isolated gold adatom on the (100) surface of copper subjected to 1.5% tensile biaxial strain; transition-state theory on RPBE with r2SCAN+rVV10's prefactor (remark: not checked against measurements; the prefactor is assumed, and may be tenfold off); Γ_ex per path for adatom exchange with a surface atom at 25 °C: 2.3 s⁻¹; Γ_ex per path for adatom exchange with a surface atom at 100 °C: 580 s⁻¹; Γ_ex per path for adatom exchange with a surface atom at 250 °C: 320000 s⁻¹; Γ_ex per path for adatom exchange with a surface atom at 400 °C: 1.1e+07 s⁻¹
adsorbed Cu monomer on Al(111) with a quarter monolayer of Cu alloyed into the top layer; transition-state theory on r2SCAN+rVV10 (remark: not checked against measurements; the adatom is partly embedded, or the surface buckles under it; the added element's arrangement is assumed; the prefactor is assumed, and may be tenfold off); Γ_ex per path for adatom exchange with a surface atom at 25 °C: 1.4e+07 s⁻¹; Γ_ex per path for adatom exchange with a surface atom at 100 °C: 1.8e+08 s⁻¹; Γ_ex per path for adatom exchange with a surface atom at 250 °C: 3.3e+09 s⁻¹; Γ_ex per path for adatom exchange with a surface atom at 400 °C: 1.6e+10 s⁻¹